DFT results

With hybrid DFT (HSE06), we obtain for LaNiBi in F-43m an enthalpy of formation of -0.87 eV/atom.